With transition-state theory on rev-vdW-DF2//r2SCAN+rVV10, we obtain for the etch step (*NH)(*O)2SiF + HF(g) → (*O)2SiF2···*NH2 (HF adding across the Si-N back bond; NH in place of one of the site's O neighbours) on α-cristobalite SiO₂(101) with a single-silanol density of 4.9 × 10^14 cm⁻² (1.63 nm² cell) (remark: r2SCAN+rVV10 missed its lab check on barriers) a log10 of the rate in s⁻¹ at which a free site reacts over the barrier with the gas at 1 Torr, 25 °C of -6.4, a log10 of the rate in s⁻¹ at which a free site reacts over the barrier with the gas at 1 Torr, 250 °C of -2.7, a log10 of the rate in s⁻¹ at which a free site reacts over the barrier with the gas at 1 Torr, 600 °C of -0.6, a log10 of the kinetic constant in s⁻¹ for the adsorbed molecule passing over the barrier at 25 °C of -3.0, a log10 of the kinetic constant in s⁻¹ for the adsorbed molecule passing over the barrier at 250 °C of 3.6 and a log10 of the kinetic constant in s⁻¹ for the adsorbed molecule passing over the barrier at 600 °C of 7.1.
Calculations on an O atom (bonded to 1 In, 1 Ga and 1 Zn; 3.40 Å from the defect) at interstitial H (charge +1; as a hydroxyl; nearest metals Zn at 2.3 Å, Zn at 2.4 Å, In at 2.5 Å, Ga at 2.7 Å and Ga at 3.4 Å) in reduced-density amorphous InGaZnO₄ (ρ = 5.53 g cm⁻³) with r²SCAN (remark: not checked against measurements; a learned potential made the glass; without the cell's charged background, about 0.2 eV higher per unit of positive charge; with the core hole its sign may differ) yield an O 1s XPS binding energy shift (initial-state approximation) referenced to the mean of all O sites in the defect-free film of -0.45 eV and an O 1s binding energy shift without final-state effects, relative to the same atom in the absence of the defect of 0.24 eV.